{"compound": "Cs4SiS4", "space_group": "P42/nmc", "system": "(210) surface", "method": "r2SCAN", "surface energy γ [J/m^2]": 0.15}
{"compound": "Li3OCl", "space_group": "P63/mmc", "method": "AFQMC on the volume (with the RPA's size correction)", "V_AFQMC [Å^3/atom]": 14.55, "ΔV/V (AFQMC − DFT) [%]": 0.6}
{"compound": "Th3Ni2B2C3", "space_group": "I4/mmm", "method": "the RPA on the volume (on r2SCAN's orbitals)", "RPA equilibrium volume [Å^3/atom]": 14.43}
{"compound": "YPtSb", "space_group": "F-43m", "system": "(100) surface", "method": "PBEsol", "remark": "may be polar", "surface energy γ [J/m^2]": 1.38}
{"compound": "Sc5Zr3N8", "space_group": "R-3m", "method": "r2SCAN", "V/N [Å^3/atom]": 11.6}
{"compound": "Sb2Te2S", "space_group": "R-3m", "method": "GLLB-SC", "calculated energy gap at the GLLB-SC level [eV]": 0.37}
{"compound": "Cr3NbS8", "space_group": "R-3m", "method": "r2SCAN", "V/N [Å^3/atom]": 18.9}
{"compound": "LaCuO3", "space_group": "R-3c", "method": "r2SCAN+U", "largest atom-resolved magnetic moment [Bohr magnetons]": 0.79, "μ_0M [T]": 0.00, "lowest energy among non-FM spin configurations, referenced to FM [meV per magnetic atom]": -184}